Q: What does transition-state theory on r²SCAN+rVV10 give for one Ar atom in a-HfSiO4 (one amorphous cell, at its Hf3Si4O7 ring bottleneck, nearest atom 1.53 Å from the center in the gas-free matrix, minimum penetrant–matrix distance Ar–O 2.58 Å) (remark: not checked against measurements; a learned potential made the glass; uncertain by an order of magnitude or more; a real film may be far more permeable)?
A: The log10 of that cell's dilute-gas permeability in mol/(m s Pa) at 25 °C is -50.8, the log10 of that cell's dilute-gas permeability in mol/(m s Pa) at 200 °C is -37.3, the log10 of that cell's dilute-gas permeability in mol/(m s Pa) at 400 °C is -30.4 and the log10 of that cell's dilute-gas permeability in mol/(m s Pa) at 900 °C is -23.4.